DFT results

HSE06+BSE predicts that Rb2SnH5F (I4mm) (+2.25% uniaxial strain along [100]) has an E_b (lowest direct exciton) of 0.934 eV.